Within LDA+U, CoNaNi₂O₆ (C2/m) is found to have an electron effective mass m* of 3.16 m_0. Within r²SCAN+D3(BJ), BaGaO₅Ta (C2/c) is found to have an electron effective mass m* of 0.71 m_0. Cd₂MgSSe₂ (Immm) was studied in BLYP (remark: doubtful: the gap is so narrow that the bands may be inverted), where its electron effective mass m* equals 0.21 m_0. Within TM, Au₂BaSe₄Si (I222) is found to have an electron effective mass m* of 0.28 m_0.